Simulation summary

Al7InO12 (Pm)
functional: HSE06 hybrid DFT
theoretical smallest direct gap: 4.688 eV

Ga2PBi (I-42d)
functional: DFT (PBEsol)
lowest optical phonon at the zone centre (negative if imaginary): 47.03 cm⁻¹

Li3SbSe2Te2 (Cmm2)
functional: HISS
bulk modulus: 7 GPa

Cu2ScLaO4 (P-3m1)
functional: r2SCAN meta-GGA
energy of formation: -2.44 eV per atom